matlockite-type BaFI, S incorporated on the I sublattice, 25% S / optB88-vdW / cell spin magnetic moment: 1 μB / max. atomic spin moment ms: 0.819 μB
Al6P4AsSb (Pm), neutral As vacancy, 48-atom cell / SCAN+rVV10 / cell spin magnetic moment: 1 μB / max. atomic spin moment ms: 0.132 μB
Ag2ZnSnS3Te (P1), Bi incorporated on the Te sublattice, 1 in 5 / WC (remark: doubtful: the moment doesn't fit the electron count, so bands are partly filled on this k-mesh) / cell spin magnetic moment: 0.750 μB / max. atomic spin moment ms: 0.304 μB
ScTlIn2Cl6 (R3), Zn incorporated on the Tl sublattice, 1 in 4 / HLE17 / cell spin magnetic moment: 0.993 μB / max. atomic spin moment ms: 0.270 μB
Cs2MnCl6 (Fm-3m), neutral native Mn interstitial, 36-atom cell / r²SCAN / cell spin magnetic moment: 19 μB / max. atomic spin moment ms: 4.164 μB
Cs2TlTiBr6 (I4/mmm), Se incorporated on the Br sublattice, 1 in 18 / r²SCAN / cell spin magnetic moment: 2 μB / max. atomic spin moment ms: 0.881 μB
HfSn3S6Se2 (C2/m), As incorporated on the S sublattice (next to 3 Sn), 1 in 12 / GGA-PBEsol (remark: doubtful) / cell spin magnetic moment: 0.368 μB / max. atomic spin moment ms: 0.089 μB
FrRuF6 (R-3m), neutral interstitial Cu, 24-atom cell / TASK / cell spin magnetic moment: 8 μB / max. atomic spin moment ms: 2.250 μB
rutile GeO2 (P42/mnm), Li substituting for Ge, 1 in 8 / LDA+U (remark: doubtful: the moment doesn't fit the electron count, so bands are partly filled on this k-mesh) / cell spin magnetic moment: 1.966 μB / max. atomic spin moment ms: 0.257 μB
Cd4Zn2SeTe5 (P1), Ga incorporated on the Cd sublattice (site 3 of 4), 1 in 8 / LDA (remark: doubtful: the moment doesn't fit the electron count, so bands are partly filled on this k-mesh) / cell spin magnetic moment: 0.555 μB / max. atomic spin moment ms: 0.155 μB
Al6P3As2Sb (Cm), neutral Al-site vacancy (site 1 of 6), 36-atom cell / MS-PBEl / cell spin magnetic moment: 1 μB / max. atomic spin moment ms: 0.090 μB
LiCoC4O4 (P-43m), B incorporated on the C sublattice, 6.25% B / AM05 / cell spin magnetic moment: 1 μB / max. atomic spin moment ms: 0.499 μB
HfZrS2Se2 (P3m1), Br incorporated on the S sublattice (site 3 of 4), 1 in 12 / LDA (remark: doubtful: the moment doesn't fit the electron count, so bands are partly filled on this k-mesh) / cell spin magnetic moment: 0.595 μB / max. atomic spin moment ms: 0.095 μB
Rb2Li4SbBi (Pmm2), neutral Li on the Sb site, 32-atom cell / LDA / cell spin magnetic moment: 0.000 μB / max. atomic spin moment ms: 0.000 μB
LiTlPb2O6 (R3), Sc incorporated on the Pb sublattice (site 2 of 2), 1 in 8 / LDA / cell spin magnetic moment: 0.999 μB / max. atomic spin moment ms: 0.118 μB
Cs2GeSe3 (C2/m), I incorporated on the Se sublattice (site 1 of 3), 1 in 18 / r²SCAN / cell spin magnetic moment: 1 μB / max. atomic spin moment ms: 0.125 μB
titanite-type CaGe2O5 (C2/c), Nb incorporated on the Ge sublattice (6-fold site), 1 in 8 / r²SCAN+rVV10 / cell spin magnetic moment: 1 μB / max. atomic spin moment ms: 0.514 μB
BaNb2O6 (Pbam), Re substituting for Nb, 1 in 8 / GGA-PBEsol (remark: doubtful: the moment doesn't fit the electron count, so bands are partly filled on this k-mesh) / cell spin magnetic moment: 1.333 μB / max. atomic spin moment ms: 0.592 μB
BaHAt (P4/nmm), neutral H-site vacancy, 24-atom cell / r²SCAN / cell spin magnetic moment: 1 μB / max. atomic spin moment ms: 0.039 μB
Cd6S2Se3Te (Cm), As incorporated on the Se sublattice (site 2 of 3), 1 in 9 / r²SCAN (remark: doubtful) / cell spin magnetic moment: 0.266 μB / max. atomic spin moment ms: 0.031 μB
W2V2S5Se3 (P3m1), Al incorporated on the W sublattice (site 2 of 2), 1 in 6 / HSE06+D3(BJ) / cell spin magnetic moment: 8.119 μB / max. atomic spin moment ms: 1.210 μB
SrPtO3 (Cmcm), neutral Pt-site vacancy, 30-atom cell / TM / cell spin magnetic moment: 4 μB / max. atomic spin moment ms: 0.417 μB
chalcopyrite CuGaS2 (I-42d), Se substituting for Ga, 10% Se / r²SCAN / cell spin magnetic moment: 1 μB / max. atomic spin moment ms: 0.194 μB
Zn3SeTe2 (Pmm2), Bi substituting for Te (site 2 of 3), 1 in 8 / SCAN+rVV10 (remark: doubtful) / cell spin magnetic moment: 0.054 μB / max. atomic spin moment ms: 0.010 μB